Simulation summary

Calculations on jimboite (Mn$_3$B$_2$O$_6$) with PBE+U yield an E$_{form}$ of -2.43 eV/atom.
Calculations on orthorhombic TaW$_3$N$_4$ (#25) with SevenNet-0 (machine-learned potential) yield an E$_{form}$ of -0.39 eV/atom.
Calculations on K2Se5 (P212121) with DFT (PBE) yield an E$_{form}$ of -0.58 eV/atom.
Calculations on MoSi2-type Au2Al (I4/mmm) with MS2 yield an E$_{form}$ of -0.37 eV/atom. Experiment gives Au2Al (γ) a formation enthalpy of -104.7 kJ/mol.
With LAK, we obtain for tetragonal Ir$_2$NiSi$_6$ (#139) (remark: doubtful: it includes the strain energy of another functional's geometry) an E$_{form}$ of -0.40 eV/atom.
With DFT (r2SCAN), we obtain for ScInN2 (P3m1) (remark: doubtful: it includes the strain energy of another functional's geometry) an E$_{form}$ of -1.06 eV/atom.
Calculations on cubic ordered In$_{0.75}$Ga$_{0.25}$Bi (#215) with DFT (LDA) yield an E$_{form}$ of 0.05 eV/atom.
Calculations on Sr2TiPbO6 (I4/m) with LAK (remark: doubtful: it includes the strain energy of another functional's geometry) yield an E$_{form}$ of -2.70 eV/atom.
Calculations on orthorhombic SrBiCuS$_3$ (#63) with DFT (PBE) yield an E$_{form}$ of -0.90 eV/atom.
With rev-vdW-DF2, we obtain for In2AsBr (P-6m2) an E$_{form}$ of -0.23 eV/atom.
With AM05, we obtain for trigonal BeCdZnSe$_3$ (#156) (remark: doubtful: it includes the strain energy of another functional's geometry) an E$_{form}$ of -0.59 eV/atom.
With DFT (LDA), we obtain for rhombohedral ordered Si$_{0.5}$Ge$_{0.5}$ (#166) an E$_{form}$ of 0.02 eV/atom.
Calculations on orthorhombic HfSn$_3$O$_8$ (#71) with DFT (PBEsol) (remark: doubtful: it includes the strain energy of another functional's geometry) yield an E$_{form}$ of -2.13 eV/atom.
Calculations on monoclinic Na$_3$PS$_2$Se$_2$ (#4) with DFT (PBE) (remark: doubtful: it includes the strain energy of another functional's geometry) yield an E$_{form}$ of -0.81 eV/atom.
Calculations on tetragonal NbSi$_2$C$_3$ (#119) with DFT (r2SCAN) yield an E$_{form}$ of 0.00 eV/atom.
With DFT (PBEsol), we obtain for PbGeSi2O8 (P3m1) an E$_{form}$ of -1.76 eV/atom.
Calculations on hexagonal CuIn$_3$ (#194) with r2SCAN+D3(BJ) (remark: doubtful: it includes the strain energy of another functional's geometry) yield an E$_{form}$ of 0.17 eV/atom.
Calculations on D019 La$_3$Al with DFT (r2SCAN) (remark: doubtful: it includes the strain energy of another functional's geometry) yield an E$_{form}$ of -0.27 eV/atom.
Calculations on HfMo5N6 (P-31m) with DFT (PBEsol) (remark: doubtful: it includes the strain energy of another functional's geometry) yield an E$_{form}$ of -0.98 eV/atom.
With PET-OMat-S (machine-learned potential), we obtain for monoclinic ordered Sn$_{0.4}$Ge$_{0.6}$Te (#12) an E$_{form}$ of -0.16 eV/atom.
Calculations on rhombohedral LiAgH$_2$ (#166) with DFT (PBE) (remark: doubtful: it includes the strain energy of another functional's geometry) yield an E$_{form}$ of -0.01 eV/atom.
Calculations on CdMnSe2 (P-3m1) with DFT (PBEsol) (remark: not the ground state) yield an E$_{form}$ of -0.32 eV/atom.
Calculations on antiperovskite Rb$_3$AuO (#221) with SevenNet-0 (machine-learned potential) yield an E$_{form}$ of -0.71 eV/atom.
Calculations on rhombohedral SnBiGaTe$_4$ (#160) with rev-vdW-DF2 yield an E$_{form}$ of -0.21 eV/atom.